SrY2Te4 (P2/m) by PET-OMAD-S (machine-learned potential) → GH 18.87 GPa, E_VRH 47.05 GPa, Hill-averaged Poisson ratio 0.247, longitudinal wave speed cL in a polycrystal 3.284 km/s, transverse elastic wave velocity in the polycrystal 1.905 km/s, Debye characteristic temperature from elastic data 191.7 K
Ga₂Mg₃O₆ (R3m) by SevenNet-l3i5 (machine-learned potential) → GH 46.42 GPa, E_VRH 125.4 GPa, elastic modulus C11 206.2 GPa, elastic modulus C12 133.8 GPa, elastic modulus C13 86.83 GPa, elastic modulus C33 231.4 GPa
HfZr5O6 (P-62m) by SevenNet-0 (machine-learned potential) → GH 60.13 GPa, E_VRH 163.6 GPa, elastic modulus C11 221.3 GPa, elastic modulus C12 145.3 GPa, elastic modulus C13 183.9 GPa, elastic modulus C33 406.3 GPa
Pb₂SrBaSe₄ (P2/m) by DFT (r2SCAN) → GH 25.89 GPa, E_VRH 65.44 GPa, Hill-averaged Poisson ratio 0.264, longitudinal wave speed cL in a polycrystal 3.594 km/s, transverse elastic wave velocity in the polycrystal 2.036 km/s
CuAg₇ (P4/mmm) by MACE-MPA-0 (machine-learned potential) → GH 27.36 GPa, E_VRH 74.20 GPa, elastic modulus C11 129.4 GPa, elastic modulus C12 49.87 GPa, elastic modulus C13 78.05 GPa, elastic modulus C33 101.5 GPa
AsOF (P2₁/c) by r2SCAN+D3(BJ) → GH 9.67 GPa, E_VRH 24.51 GPa, Hill-averaged Poisson ratio 0.267
CuGa2Te4 (I-42m), started as I-42m by PET-OMAD-S (machine-learned potential) → GH 15.19 GPa, E_VRH 39.88 GPa, elastic modulus C11 52.60 GPa, elastic modulus C12 30.55 GPa, elastic modulus C13 28.17 GPa, elastic modulus C33 42.55 GPa
AuPd₅ (C2/m) by PET-OMat-S (machine-learned potential) → GH 33.82 GPa, E_VRH 94.76 GPa, Hill-averaged Poisson ratio 0.401, longitudinal wave speed cL in a polycrystal 3.995 km/s, transverse elastic wave velocity in the polycrystal 1.624 km/s, Debye characteristic temperature from elastic data 218.5 K
V₂MoTaGeSi (Pm) by PET-OMat-S (machine-learned potential) → GH 77.27 GPa, E_VRH 204.2 GPa, Hill-averaged Poisson ratio 0.322, longitudinal wave speed cL in a polycrystal 5.708 km/s, transverse elastic wave velocity in the polycrystal 2.928 km/s, Debye characteristic temperature from elastic data 398.4 K
ZnCd₃Se₄ (R3m) by Stillinger-Weber (force field) → GH 30.23 GPa, E_VRH 77.03 GPa, elastic modulus C11 105.4 GPa, elastic modulus C12 38.13 GPa, elastic modulus C13 32.02 GPa, elastic modulus C33 97.09 GPa
LuCa₃NP₂ (Immm) by MACE-MPA-0 (machine-learned potential) → GH 45.51 GPa, E_VRH 110.5 GPa, Hill-averaged Poisson ratio 0.214, longitudinal wave speed cL in a polycrystal 5.563 km/s, transverse elastic wave velocity in the polycrystal 3.356 km/s, Debye characteristic temperature from elastic data 395.5 K
Zn₄CdMgSe₆ (P3m1) by PET-OMAD-S (machine-learned potential) → GH 21.06 GPa, E_VRH 56.14 GPa, elastic modulus C11 84.45 GPa, elastic modulus C12 43.28 GPa, elastic modulus C13 35.84 GPa, elastic modulus C33 106.0 GPa